Calculated properties

| crystal | space group | system | observed | functional | remark | ionization potential [eV] |
|---|---|---|---|---|---|---|
| (112̄0)-oriented TiSi₂C₃ surface | P3m1 | 9.4 Å thick | - | DFT-HSE06 | - | 5.11 |
| (010)-oriented SiGe surface | P2₁/m | slab thickness 7.8 Å, H-passivated | - | DFT-HSE06 | - | 4.91 |
| (0001)-oriented rhombohedral neodymium oxide fluoride surface | - | 13.0 Å thick | - | HISS | - | 7.29 |
| Cd4ZnS4Te | I-4m2 | (100) surface, 4.1 Å film | - | DFT (LDA) | - | 5.33 |
| (112̄0)-oriented CaAuP surface | P6₃/mmc | 8.5 Å thick | - | AM05 | - | 3.89 |
| BaCuBi | I41md | (110) surface, 10.0 Å film | - | r²SCAN+SOC | - | 3.34 |
| Ca₃SnSe₄ | - | (110) surface slab, thickness ≈ 12 Å, indexed as {100} in the underlying cubic cell, Zn substituted for the outermost Ca | - | HISS | doubtful: the k-points may have missed a band edge, or a crossing of bands | 5.68 |
| (100)-oriented tetragonal double perovskite strontium zinc tungstate surface | - | 8.3 Å thick | - | DFT (LDA) | - | 5.34 |
| (100)-oriented Na₄LiI₅ surface | Immm | 8.9 Å thick | - | DFT-HSE06 | - | 6.39 |
| (001)-oriented K₂Pd₃Te₄ surface | Fmmm | 6.7 Å thick | - | HSEsol | - | 3.91 |
| (110)-oriented SnSi₃C₂Ge₂ surface | Fmm2 | 9.8 Å thick | - | DFT-HSE06 | - | 4.84 |
| (100)-oriented Cd₅S₂Se₃ surface | C2 | 9.5 Å thick | - | r²SCAN+rVV10 | - | 5.93 |
| (100)-oriented Rb₂PBr₅ surface | I4mm | 11.6 Å thick | - | WC | - | 5.61 |
| (001)-oriented Rb₂CaBr₄ surface | C2/m | 8.1 Å thick | - | DFT-r2SCAN | - | 5.75 |
| (112̄0)-oriented SnZrBr₆ surface | R3̄ | 10.2 Å thick | - | r²SCAN+D3(BJ)-ATM | - | 6.86 |
| (010)-oriented BaTeI surface | Immm | 13.0 Å thick | - | DFT-HSE06 | - | 5.30 |
| (110)-oriented La₃NOS₂ surface | C2/m | 7.8 Å thick | - | DFT-HSE06 | - | 4.38 |
| (100)-oriented CsLi₂Sb surface | Pmmn | 9.5 Å thick | - | DFT (LDA) | - | 3.09 |
| CuInS2 | Pnma | (100) surface, 12.8 Å film | CuInS2 (I-42d): ionisation energy 5.05 eV | DFT-r2SCAN | - | 5.91 |
| (110)-oriented PdTl₂Cl₆ surface | Fm3̄m | 13.7 Å thick | - | HSE03 | - | 7.90 |
| (010)-oriented Cu₂SiS₂Se surface | Imm2 | 22.0 Å thick | - | mBEEF | - | 4.84 |
| (010)-oriented Cu₂ZnSnSeTe₃ surface | Cm | 12.7 Å thick | - | GAM | - | 4.60 |
| AuAlClBr₃ | - | S_Br defect (site 2 of 3) in a sheet, substituted fraction x = 1/18 | - | TASK | doubtful | 7.03 |
| (112̄0)-oriented CaAg₂Se₂ surface | P3̄m1 | 8.6 Å thick | - | DFT-HSE06 | - | 5.20 |
| (100)-oriented InSb₂Se surface | P1̄ | 8.0 Å thick | - | TASK | - | 4.99 |
| BaCdOS | - | (11-20) film, about 8 Å thick (on the ordered crystal's own axes), with Ca for the outermost Ba | - | HISS+SOC | - | 6.47 |
| (100)-oriented K₂CdGeSe₄ surface | I4̄2m | 11.9 Å thick | - | HISS | - | 6.61 |
| (010)-oriented CuIn₂Se₃Cl surface | Cm | 4.1 Å thick | - | DFT (LDA) | - | 5.51 |
| PtS2 | P63mc | sheet, 2 layers | - | MS2 | doubtful | 6.10 |
| trigermanium tetranitride | - | (0001) surface slab, t ≈ 8 Å, outermost N atoms replaced with Sb | - | HSEsol | - | 5.72 |
| (010)-oriented zinc monoxide surface | Pbca | 9.6 Å thick | ZnO (P63mc): ionisation energy 7.4 eV | r²SCAN+D4 | - | 6.15 |
| (100)-oriented lutetium scandium oxide surface | Pnma | 8.4 Å thick | - | DFT-r2SCAN | - | 6.03 |